crystal & symmetry & system & functional & remark & result & measured \\
\hline
rock-salt GeSe & Fm-3m & - & DFT (LDA) & - & heat of formation -0.24 eV per atom & GeSe (Pnma): formation enthalpy = -50.3 kJ/mol (298.15 K, fluorine combustion calorimetry) \\
AgCrS2 & R3m & spins alternating (0001) planes & DFT-PBE & - & net spin moment 0.00 Bohr magnetons per atom & - \\
rhombohedral InLaSeTe & R3m & - & DFT-PBEsol & - & average electron effective mass 0.68 mₑ & - \\
cubic Br₆CsRbSn & F4̄3m & - & DFT-PBE & without LO-TO splitting & highest optical phonon frequency at Γ 196 cm-1 & - \\
monoclinic AgCuO₈Sr₄ & C2/m & -3% biaxial strain parallel to (001) & DFT-PBE & doubtful & electronic DOS in a window of about ±0.4 eV centered on the Fermi energy 0.320 states/eV per atom & - \\
hexagonal LuNbSe₄ & P6̄m2 & +1% biaxial strain parallel to (0001) & PBE+rVV10L & - & electronic DOS in a window of about ±0.2 eV centered on the Fermi energy 1.120 states/eV per atom & - \\
ZrSiO4 & Pmc21 & - & MACE-MPA-0 (machine-learned potential) & - & heat of formation -2.92 eV per atom & ZrSiO4 (zircon, I41/amd): formation enthalpy = -2033.4 kJ/mol (298 K) \\
orthorhombic BiO₂Se₂Ta & Cmmm & - & DFT-PBE & - & heat of formation -1.10 eV per atom & - \\